[ωB97M(2)//PBE0-D3(BJ)] gas-phase reaction MgCp2(NH2Me) → MgCp2 + MeNH2 (remark: not checked against measurements): enthalpy of bond dissociation at 298 K = 46.0 kJ mol⁻¹
[PBE0-D3(BJ)] gas-phase reaction Zr(iPr)(NMe2)3 → Zr(NMe2)3 + iPr (remark: not checked against measurements): enthalpy of bond dissociation at 298 K = 253.1 kJ mol⁻¹, ΔS of reaction at T = 298 K and p = 1 bar = 187 J/(mol K)
[ωB97M-V//PBE0-D3(BJ)] the gas-phase reaction SbCl2(NiPr2) → SbCl2 + NiPr2 (remark: not checked against measurements): enthalpy of bond dissociation at 298 K = 232.0 kJ mol⁻¹, Gibbs free energy change of the reaction at 298 K and 1 bar = 173 kJ mol⁻¹, Gibbs free energy change of the reaction at 500 K and 1 bar = 131 kJ mol⁻¹, Gibbs free energy change of the reaction at 700 K and 1 bar = 90 kJ mol⁻¹
[ωB97M(2)//PBE0-D3(BJ)] gas-phase reaction BHI2 → BHI + I (remark: not checked against measurements): enthalpy of bond dissociation at 298 K = 346.4 kJ mol⁻¹
[ωB97M(2)//PBE0-D3(BJ)] gas-phase reaction TeMe(SH) → TeMe + SH (remark: not checked against measurements; spin-orbit coupling is treated only roughly): enthalpy of bond dissociation at 298 K = 220.9 kJ mol⁻¹
[CCSD(T)//PBE0-D3(BJ)] gas-phase reaction BCl3(AsH3) → BCl3 + AsH3: enthalpy of bond dissociation at 298 K = -6.5 kJ mol⁻¹
[ωB97M-V//PBE0-D3(BJ)] gas-phase reaction ZnHPh → ZnH + Ph (remark: not checked against measurements): enthalpy of bond dissociation at 298 K = 346.9 kJ mol⁻¹, Gibbs free energy change of the reaction at 298 K and 1 bar = 301 kJ mol⁻¹, Gibbs free energy change of the reaction at 500 K and 1 bar = 269 kJ mol⁻¹, Gibbs free energy change of the reaction at 700 K and 1 bar = 238 kJ mol⁻¹
[ωB97M(2)//PBE0-D3(BJ)] gas-phase reaction Ta(CF3)Cl4 → TaCl4 + CF3: enthalpy of bond dissociation at 298 K = 208.0 kJ mol⁻¹
[CCSD(T)//PBE0-D3(BJ)] gas-phase reaction Li(tfac) → Li + tfac, tfac: trifluoroacetylacetonato (remark: not checked against measurements): enthalpy of bond dissociation at 298 K = 501.4 kJ mol⁻¹
[r²SCAN-D4//PBE0-D3(BJ)] gas-phase reaction AlCpCl2 → AlCl2 + Cp (remark: not checked against measurements): enthalpy of bond dissociation at 298 K = 319.6 kJ mol⁻¹
[ωB97M-V//PBE0-D3(BJ)] gas-phase reaction HfCl3(OH) → HfCl2(OH) + Cl (remark: not checked against measurements): enthalpy of bond dissociation at 298 K = 508.5 kJ mol⁻¹, Gibbs free energy change of the reaction at 298 K and 1 bar = 467 kJ mol⁻¹, Gibbs free energy change of the reaction at 500 K and 1 bar = 439 kJ mol⁻¹, Gibbs free energy change of the reaction at 700 K and 1 bar = 411 kJ mol⁻¹
[ωB97M-V//PBE0-D3(BJ)] the gas-phase reaction AlMe2(NHiPr) → AlMe2 + NHiPr (remark: not checked against measurements): enthalpy of bond dissociation at 298 K = 437.3 kJ mol⁻¹, Gibbs free energy change of the reaction at 298 K and 1 bar = 382 kJ mol⁻¹, Gibbs free energy change of the reaction at 500 K and 1 bar = 343 kJ mol⁻¹, Gibbs free energy change of the reaction at 700 K and 1 bar = 303 kJ mol⁻¹
[ωB97M-V//PBE0-D3(BJ)] the gas-phase reaction PH2(NHtBu) → PH2 + NHtBu (remark: not checked against measurements): enthalpy of bond dissociation at 298 K = 306.6 kJ mol⁻¹, Gibbs free energy change of the reaction at 298 K and 1 bar = 255 kJ mol⁻¹, Gibbs free energy change of the reaction at 500 K and 1 bar = 219 kJ mol⁻¹, Gibbs free energy change of the reaction at 700 K and 1 bar = 183 kJ mol⁻¹
[ωB97M(2)//PBE0-D3(BJ)] gas-phase reaction Ti(SiH3)(NMe2)3 → Ti(SiH3)(NMe2)2 + NMe2 (remark: not checked against measurements): enthalpy of bond dissociation at 298 K = 372.0 kJ mol⁻¹
[PBE0-D3(BJ)] gas-phase reaction MgCp(CF3) → MgCp + CF3 (remark: not checked against measurements): enthalpy of bond dissociation at 298 K = 266.9 kJ mol⁻¹, ΔS of reaction at T = 298 K and p = 1 bar = 143 J/(mol K)
[PBE0-D3(BJ)] gas-phase reaction InCl2(dmae) → InCl2 + dmae, dmae: 2-dimethylaminoethoxo (remark: not checked against measurements): enthalpy of bond dissociation at 298 K = 357.7 kJ mol⁻¹, ΔS of reaction at T = 298 K and p = 1 bar = 205 J/(mol K)
[ωB97M(2)//PBE0-D3(BJ)] gas-phase reaction ZnMe(OMe) → Zn(OMe) + Me (remark: the same calculation in ωB97M-V missed its lab check): enthalpy of bond dissociation at 298 K = 320.3 kJ mol⁻¹
[CCSD(T)//PBE0-D3(BJ)] gas-phase reaction SnMe3(hmds) → SnMe3 + hmds, hmds: bis(trimethylsilyl)amido (remark: not checked against measurements): enthalpy of bond dissociation at 298 K = 359.9 kJ mol⁻¹
[PBE0-D3(BJ)] gas-phase reaction InMe2(SiMe3) → InMe2 + SiMe3 (remark: not checked against measurements): enthalpy of bond dissociation at 298 K = 245.8 kJ mol⁻¹, ΔS of reaction at T = 298 K and p = 1 bar = 158 J/(mol K)
[CCSD(T)//PBE0-D3(BJ)] gas-phase reaction LaCp2Br → LaCp2 + Br (remark: not checked against measurements; a large T1 diagnostic): enthalpy of bond dissociation at 298 K = 471.1 kJ mol⁻¹
[ωB97M-V//PBE0-D3(BJ)] the gas-phase reaction AlBr3(PMe3) → AlBr3 + PMe3 (remark: this method missed its lab check): enthalpy of bond dissociation at 298 K = 149.0 kJ mol⁻¹, Gibbs free energy change of the reaction at 298 K and 1 bar = 101 kJ mol⁻¹, Gibbs free energy change of the reaction at 500 K and 1 bar = 65 kJ mol⁻¹, Gibbs free energy change of the reaction at 700 K and 1 bar = 29 kJ mol⁻¹
[r²SCAN-D4//PBE0-D3(BJ)] the gas-phase reaction Y(acnac)3 → Y(acnac)2 + acnac, acnac: 4-methylamino-3-penten-2-onato (remark: not checked against measurements; the functionals disagree widely): enthalpy of bond dissociation at 298 K = 441.2 kJ mol⁻¹
[ωB97M-V//PBE0-D3(BJ)] gas-phase reaction Mo(O)Et4 → Mo(O)Et3 + Et: enthalpy of bond dissociation at 298 K = 127.8 kJ mol⁻¹, Gibbs free energy change of the reaction at 298 K and 1 bar = 59 kJ mol⁻¹, Gibbs free energy change of the reaction at 500 K and 1 bar = 14 kJ mol⁻¹, Gibbs free energy change of the reaction at 700 K and 1 bar = -30 kJ mol⁻¹
[PBE0-D3(BJ)] the gas-phase reaction AuMe3(NH3) → AuMe3 + NH3 (remark: this method missed its lab check): enthalpy of bond dissociation at 298 K = 111.7 kJ mol⁻¹, ΔS of reaction at T = 298 K and p = 1 bar = 148 J/(mol K)